First-principles data

According to r2SCAN + Boltzmann transport with a constant mean free path, NiZnSb (space group F-43m) (r2SCAN structure) (remark: this method missed its lab check) has an ordinary RH (295 K, B → 0) of 1.89 ×10⁻¹⁰ m³/C.
According to PBEsol + Boltzmann transport with a constant mean free path, PdSn4 (space group Ccce) (r2SCAN cell and atomic positions, with b > a > c) (remark: the same calculation in r2SCAN missed its lab check; the mean Hall coefficient's sign depends on the scattering that is assumed) has a weak-field ordinary Hall coefficient at 295 K with the magnetic field along the a axis of -2.58 ×10⁻¹⁰ m³/C, an ordinary low-field Hall coefficient RH for B ∥ b at 295 K (negative for electrons) of 1.43 ×10⁻¹⁰ m³/C, an ordinary Hall resistivity per unit field ρH/B at 295 K for weak B along c (negative for electron-like conduction) of -1.49 ×10⁻¹⁰ m³/C and a directional mean of the ordinary Hall coefficient for ωcτ ≪ 1 at 295 K (RH < 0 for electrons) of -0.881 ×10⁻¹⁰ m³/C.
At the r2SCAN + spin-orbit coupling + Boltzmann transport with a constant relaxation time level, BaCuAs (space group P6_3/mmc) (crystal structure from r2SCAN) (remark: the same calculation in r2SCAN missed its lab check on Hall coefficients for a constant mean free path; without dispersion, so weakly bound layers or chains may lie too far apart; its Fermi surface is small, so slight doping could change this greatly; it has a gap, or nearly one, in some functional, so may be no metal; the mean Hall coefficient's sign depends on the scattering that is assumed; so anisotropic that a polycrystal's value can lie far from the mean) shows a weak-field ordinary Hall coefficient at 295 K with the magnetic field along the a axis of -31.5 ×10⁻¹⁰ m³/C, an ordinary Hall resistivity per unit field ρH/B at 295 K for weak B along c (negative for electron-like conduction) of 384 ×10⁻¹⁰ m³/C and a directional mean of the ordinary Hall coefficient for ωcτ ≪ 1 at 295 K (RH < 0 for electrons) of 107 ×10⁻¹⁰ m³/C.
At the LAK + Boltzmann transport with a constant relaxation time level, LiSrGe2 (space group Pnma) (r²SCAN geometry, b < a < c setting) (remark: the same calculation in r2SCAN missed its lab check on Hall coefficients for a constant mean free path; a component's sign depends on the scattering that is assumed; so anisotropic that a polycrystal's value can lie far from the mean) shows a weak-field ordinary Hall coefficient at 295 K with the magnetic field along the a axis of -0.448 ×10⁻¹⁰ m³/C, an ordinary low-field Hall coefficient RH for B ∥ b at 295 K (negative for electrons) of -4.07 ×10⁻¹⁰ m³/C, an ordinary Hall resistivity per unit field ρH/B at 295 K for weak B along c (negative for electron-like conduction) of 2.46 ×10⁻¹⁰ m³/C and a directional mean of the ordinary Hall coefficient for ωcτ ≪ 1 at 295 K (RH < 0 for electrons) of -0.687 ×10⁻¹⁰ m³/C.
At the HSE06 + Boltzmann transport with a constant mean free path level, Ta3Ru5B2 (space group P4/mbm) (crystal structure from r2SCAN) (remark: the same calculation in r2SCAN missed its lab check; so anisotropic that a polycrystal's value can lie far from the mean) shows a weak-field ordinary Hall coefficient at 295 K with the magnetic field along the a axis of -6.09 ×10⁻¹⁰ m³/C, an ordinary Hall resistivity per unit field ρH/B at 295 K for weak B along c (negative for electron-like conduction) of 112 ×10⁻¹⁰ m³/C and a directional mean of the ordinary Hall coefficient for ωcτ ≪ 1 at 295 K (RH < 0 for electrons) of 33.1 ×10⁻¹⁰ m³/C.
At the r2SCAN + Boltzmann transport with a constant relaxation time level, Pd2PbBi (space group Cmc2_1) (r²SCAN geometry, b < a < c setting) (remark: this method missed its lab check on Hall coefficients for a constant mean free path; a component's sign depends on the scattering that is assumed) shows a weak-field ordinary Hall coefficient at 295 K with the magnetic field along the a axis of -4.48 ×10⁻¹⁰ m³/C, an ordinary low-field Hall coefficient RH for B ∥ b at 295 K (negative for electrons) of 1.02 ×10⁻¹⁰ m³/C, an ordinary Hall resistivity per unit field ρH/B at 295 K for weak B along c (negative for electron-like conduction) of -0.784 ×10⁻¹⁰ m³/C and a directional mean of the ordinary Hall coefficient for ωcτ ≪ 1 at 295 K (RH < 0 for electrons) of -1.42 ×10⁻¹⁰ m³/C.
According to HSE06 + Boltzmann transport with a constant relaxation time, BaCuP (space group P6_3/mmc) (crystal structure from r2SCAN) (remark: the same calculation in r2SCAN missed its lab check on Hall coefficients for a constant mean free path; its Fermi surface is small, so slight doping could change this greatly; the mean Hall coefficient's sign depends on the scattering that is assumed; so anisotropic that a polycrystal's value can lie far from the mean) has a weak-field ordinary Hall coefficient at 295 K with the magnetic field along the a axis of -331 ×10⁻¹⁰ m³/C, an ordinary Hall resistivity per unit field ρH/B at 295 K for weak B along c (negative for electron-like conduction) of 2170 ×10⁻¹⁰ m³/C and a directional mean of the ordinary Hall coefficient for ωcτ ≪ 1 at 295 K (RH < 0 for electrons) of 504 ×10⁻¹⁰ m³/C.
According to r2SCAN + Boltzmann transport with a constant mean free path, D023-ZrGa3 (space group I4/mmm) (r2SCAN structure) (remark: this method missed its lab check; so anisotropic that a polycrystal's value can lie far from the mean) has a weak-field ordinary Hall coefficient at 295 K with the magnetic field along the a axis of -1.40 ×10⁻¹⁰ m³/C, an ordinary Hall resistivity per unit field ρH/B at 295 K for weak B along c (negative for electron-like conduction) of -0.684 ×10⁻¹⁰ m³/C and a directional mean of the ordinary Hall coefficient for ωcτ ≪ 1 at 295 K (RH < 0 for electrons) of -1.16 ×10⁻¹⁰ m³/C.
According to HSE06 + Boltzmann transport with a constant relaxation time, BaMg2Si2 (space group I4/mmm) (crystal structure from r2SCAN) (remark: the same calculation in r2SCAN missed its lab check on Hall coefficients for a constant mean free path) has a weak-field ordinary Hall coefficient at 295 K with the magnetic field along the a axis of 39.3 ×10⁻¹⁰ m³/C, an ordinary Hall resistivity per unit field ρH/B at 295 K for weak B along c (negative for electron-like conduction) of -6.99 ×10⁻¹⁰ m³/C and a directional mean of the ordinary Hall coefficient for ωcτ ≪ 1 at 295 K (RH < 0 for electrons) of 23.9 ×10⁻¹⁰ m³/C.
At the RPBE + Boltzmann transport with electron-phonon scattering level, AgCdSb (space group F-43m) (remark: the same calculation in r2SCAN missed its lab check on Hall coefficients for a constant mean free path; without dispersion, so weakly bound layers or chains may lie too far apart; may not be converged) shows an ordinary RH (295 K, B → 0) of 0.203 ×10⁻¹⁰ m³/C and a phonon-limited μH(295 K) of 0.50 cm²/(V s).
According to LAK + Boltzmann transport with a constant relaxation time, beta-V2H (space group C2/m) (r²SCAN geometry, b < a < c setting) (remark: the same calculation in r2SCAN missed its lab check on Hall coefficients for a constant mean free path; the lattice has imaginary phonons at 295 K in one or more functionals) has a directional mean of the ordinary Hall coefficient for ωcτ ≪ 1 at 295 K (RH < 0 for electrons) of 1.48 ×10⁻¹⁰ m³/C.
At the r2SCAN + Boltzmann transport with a constant relaxation time level, Ni3AuSi6 (space group R-3m) (crystal structure from r2SCAN) (remark: this method missed its lab check on Hall coefficients for a constant mean free path; so anisotropic that a polycrystal's value can lie far from the mean) shows a weak-field ordinary Hall coefficient at 295 K with the magnetic field along the a axis of 4.26 ×10⁻¹⁰ m³/C, an ordinary Hall resistivity per unit field ρH/B at 295 K for weak B along c (negative for electron-like conduction) of 2.85 ×10⁻¹⁰ m³/C and a directional mean of the ordinary Hall coefficient for ωcτ ≪ 1 at 295 K (RH < 0 for electrons) of 3.79 ×10⁻¹⁰ m³/C.
At the PBEsol + Boltzmann transport with a constant relaxation time level, LuZnSn2 (space group P4/nmm) (crystal structure from r2SCAN) (remark: the same calculation in r2SCAN missed its lab check on Hall coefficients for a constant mean free path) shows a weak-field ordinary Hall coefficient at 295 K with the magnetic field along the a axis of -0.071 ×10⁻¹⁰ m³/C, an ordinary Hall resistivity per unit field ρH/B at 295 K for weak B along c (negative for electron-like conduction) of 0.274 ×10⁻¹⁰ m³/C and a directional mean of the ordinary Hall coefficient for ωcτ ≪ 1 at 295 K (RH < 0 for electrons) of 0.044 ×10⁻¹⁰ m³/C.
At the r2SCAN + spin-orbit coupling + Boltzmann transport with a constant relaxation time level, YIrSi3 (space group I4mm) (crystal structure from r2SCAN) (remark: the same calculation in r2SCAN missed its lab check on Hall coefficients for a constant mean free path) shows a weak-field ordinary Hall coefficient at 295 K with the magnetic field along the a axis of -0.142 ×10⁻¹⁰ m³/C, an ordinary Hall resistivity per unit field ρH/B at 295 K for weak B along c (negative for electron-like conduction) of 0.433 ×10⁻¹⁰ m³/C and a directional mean of the ordinary Hall coefficient for ωcτ ≪ 1 at 295 K (RH < 0 for electrons) of 0.049 ×10⁻¹⁰ m³/C.
According to r2SCAN + spin-orbit coupling + Boltzmann transport with a constant relaxation time, Ti2InC MAX phase (crystal structure from r2SCAN) (remark: the same calculation in r2SCAN missed its lab check on Hall coefficients for a constant mean free path; the mean Hall coefficient's sign depends on the scattering that is assumed; so anisotropic that a polycrystal's value can lie far from the mean) has a weak-field ordinary Hall coefficient at 295 K with the magnetic field along the a axis of -8.09 ×10⁻¹⁰ m³/C, an ordinary Hall resistivity per unit field ρH/B at 295 K for weak B along c (negative for electron-like conduction) of 1.17 ×10⁻¹⁰ m³/C and a directional mean of the ordinary Hall coefficient for ωcτ ≪ 1 at 295 K (RH < 0 for electrons) of -5.00 ×10⁻¹⁰ m³/C.
According to PBEsol + Boltzmann transport with a constant mean free path, WCoP (space group Pnma) (r²SCAN geometry, b < a < c setting) (remark: the same calculation in r2SCAN missed its lab check; the mean Hall coefficient's sign depends on the scattering that is assumed; so anisotropic that a polycrystal's value can lie far from the mean) has a weak-field ordinary Hall coefficient at 295 K with the magnetic field along the a axis of 1.42 ×10⁻¹⁰ m³/C, an ordinary low-field Hall coefficient RH for B ∥ b at 295 K (negative for electrons) of -2.81 ×10⁻¹⁰ m³/C, an ordinary Hall resistivity per unit field ρH/B at 295 K for weak B along c (negative for electron-like conduction) of -0.982 ×10⁻¹⁰ m³/C and a directional mean of the ordinary Hall coefficient for ωcτ ≪ 1 at 295 K (RH < 0 for electrons) of -0.790 ×10⁻¹⁰ m³/C.
At the r2SCAN + spin-orbit coupling + Boltzmann transport with a constant mean free path level, LuNi4P2 (space group P4_2/mnm) (crystal structure from r2SCAN) (remark: the same calculation in r2SCAN missed its lab check) shows a weak-field ordinary Hall coefficient at 295 K with the magnetic field along the a axis of 1.33 ×10⁻¹⁰ m³/C, an ordinary Hall resistivity per unit field ρH/B at 295 K for weak B along c (negative for electron-like conduction) of 5.82 ×10⁻¹⁰ m³/C and a directional mean of the ordinary Hall coefficient for ωcτ ≪ 1 at 295 K (RH < 0 for electrons) of 2.83 ×10⁻¹⁰ m³/C.
At the RPBE + Boltzmann transport with electron-phonon scattering level, SrPtSb (space group P-6m2) (remark: the same calculation in r2SCAN missed its lab check on Hall coefficients for a constant mean free path; without dispersion, so weakly bound layers or chains may lie too far apart; so anisotropic that a polycrystal's value can lie far from the mean) shows a weak-field ordinary Hall coefficient at 295 K with the magnetic field along the a axis of 2.59 ×10⁻¹⁰ m³/C, an ordinary Hall resistivity per unit field ρH/B at 295 K for weak B along c (negative for electron-like conduction) of 5.51 ×10⁻¹⁰ m³/C, a directional mean of the ordinary Hall coefficient for ωcτ ≪ 1 at 295 K (RH < 0 for electrons) of 3.56 ×10⁻¹⁰ m³/C and a lattice-scattering-limited Hall mobility at 295 K based on averages over directions of 12 cm²/(V s).
According to PBEsol + Boltzmann transport with electron-phonon scattering, ScPd (space group Pm-3m) (remark: the same calculation in r2SCAN missed its lab check on Hall coefficients for a constant mean free path) has an ordinary RH (295 K, B → 0) of -0.386 ×10⁻¹⁰ m³/C and a phonon-limited μH(295 K) of 3.3 cm²/(V s).
At the PBEsol + Boltzmann transport with a constant mean free path level, Mo6SbS8 (space group R-3) (crystal structure from r2SCAN) (remark: the same calculation in r2SCAN missed its lab check; a component's sign depends on the scattering that is assumed; so anisotropic that a polycrystal's value can lie far from the mean) shows a weak-field ordinary Hall coefficient at 295 K with the magnetic field along the a axis of 5.66 ×10⁻¹⁰ m³/C, an ordinary Hall resistivity per unit field ρH/B at 295 K for weak B along c (negative for electron-like conduction) of 10.3 ×10⁻¹⁰ m³/C and a directional mean of the ordinary Hall coefficient for ωcτ ≪ 1 at 295 K (RH < 0 for electrons) of 7.20 ×10⁻¹⁰ m³/C.
According to r2SCAN + spin-orbit coupling + Boltzmann transport with a constant relaxation time, YMgIn (space group P-62m) (r2SCAN structure) (remark: the same calculation in r2SCAN missed its lab check on Hall coefficients for a constant mean free path; the mean Hall coefficient's sign depends on the scattering that is assumed; so anisotropic that a polycrystal's value can lie far from the mean) has a weak-field ordinary Hall coefficient at 295 K with the magnetic field along the a axis of -17.0 ×10⁻¹⁰ m³/C, an ordinary Hall resistivity per unit field ρH/B at 295 K for weak B along c (negative for electron-like conduction) of 115 ×10⁻¹⁰ m³/C and a directional mean of the ordinary Hall coefficient for ωcτ ≪ 1 at 295 K (RH < 0 for electrons) of 26.9 ×10⁻¹⁰ m³/C.
According to r2SCAN + Boltzmann transport with a constant mean free path, NbPS (space group Immm) (r2SCAN-relaxed structure, a < b < c) (remark: this method missed its lab check; so anisotropic that a polycrystal's value can lie far from the mean) has a weak-field ordinary Hall coefficient at 295 K with the magnetic field along the a axis of 1.74 ×10⁻¹⁰ m³/C, an ordinary low-field Hall coefficient RH for B ∥ b at 295 K (negative for electrons) of -13.7 ×10⁻¹⁰ m³/C, an ordinary Hall resistivity per unit field ρH/B at 295 K for weak B along c (negative for electron-like conduction) of -2.25 ×10⁻¹⁰ m³/C and a directional mean of the ordinary Hall coefficient for ωcτ ≪ 1 at 295 K (RH < 0 for electrons) of -4.75 ×10⁻¹⁰ m³/C.
According to r2SCAN + Boltzmann transport with a constant relaxation time, Lu4Ni13C4 (space group Cmmm) (r2SCAN cell and atomic positions, with b > a > c) (remark: this method missed its lab check on Hall coefficients for a constant mean free path; a component's sign depends on the scattering that is assumed) has a weak-field ordinary Hall coefficient at 295 K with the magnetic field along the a axis of 2.82 ×10⁻¹⁰ m³/C, an ordinary low-field Hall coefficient RH for B ∥ b at 295 K (negative for electrons) of 9.84 ×10⁻¹⁰ m³/C, an ordinary Hall resistivity per unit field ρH/B at 295 K for weak B along c (negative for electron-like conduction) of 1.78 ×10⁻¹⁰ m³/C and a directional mean of the ordinary Hall coefficient for ωcτ ≪ 1 at 295 K (RH < 0 for electrons) of 4.82 ×10⁻¹⁰ m³/C.
According to LAK + Boltzmann transport with a constant relaxation time, YReB4 (space group Pbam) (r2SCAN cell and atomic positions, with b > a > c) (remark: the same calculation in r2SCAN missed its lab check on Hall coefficients for a constant mean free path; the mean Hall coefficient's sign depends on the scattering that is assumed) has a weak-field ordinary Hall coefficient at 295 K with the magnetic field along the a axis of 1.29 ×10⁻¹⁰ m³/C, an ordinary low-field Hall coefficient RH for B ∥ b at 295 K (negative for electrons) of 3.44 ×10⁻¹⁰ m³/C, an ordinary Hall resistivity per unit field ρH/B at 295 K for weak B along c (negative for electron-like conduction) of -0.035 ×10⁻¹⁰ m³/C and a directional mean of the ordinary Hall coefficient for ωcτ ≪ 1 at 295 K (RH < 0 for electrons) of 1.56 ×10⁻¹⁰ m³/C.